DFT results

We ran HISS on BaSrTe2O6 in R-3, no. 148 and found that its calculated minimum vertical band gap is 5.785 eV, its directional harmonic mean hole mass ⟨1/mh*⟩⁻¹ is 1.908 m₀, its Voigt–Reuss–Hill shear modulus is 22.76 GPa, its Hill-averaged Young's modulus is 59.19 GPa, its stiffness matrix element C11 is 106.1 GPa and its stiffness matrix element C12 is 42.50 GPa.

In the lab, AlAs (F-43m) shows a smallest direct gap of 3.0 eV (300 K). When wurtzite AlAs in P63mc is calculated with GW (G0W0@r²SCAN), the calculated minimum vertical band gap is 2.801 eV.

When antifluorite Li2Te (-1% equibiaxial strain in (001)) is calculated with hybrid DFT (HSE06), the calculated minimum vertical band gap is 4.086 eV, the strain energy per atom is 0.794 meV per atom and the half-trace of the in-plane stress tensor (compression negative) is -0.565 GPa.

When SnSi7 in Pmm2, no. 25 (at p = 1.5 GPa) is calculated with HSE12, the calculated minimum vertical band gap is 1.118 eV.

When Cu2CdSiSTe3 in Cm, no. 8 is calculated with hybrid DFT (HSE06), the calculated minimum vertical band gap is 1.356 eV and the directional harmonic mean hole mass ⟨1/mh*⟩⁻¹ is 0.268 m₀.

When PdSeO4 in C2/c, no. 15 (+1.2% uniaxial strain parallel to [100]) is calculated with DFT-PBEsol, the calculated minimum vertical band gap is 1.476 eV.

When KNbO3 in Amm2, no. 38 (under biaxial strain of +2.4% in the (001) plane, other dimensions fixed) is calculated with DD-RSH-CAM, the calculated minimum vertical band gap is 5.438 eV.

When Cs3TaS2Se2 in Fmm2, no. 42 (+1% equibiaxial strain in (001)) is calculated with optB88-vdW, the calculated minimum vertical band gap is 2.513 eV.